Simulation summary

Calculations on gaseous Fe(CO)3(NMe3)⁻ (doublet, anion of: tricarbonyl(trimethylamine)iron) with ωB97X-D3(BJ) yield a maximum bond angle θ(C-Fe-N) of 114 degrees.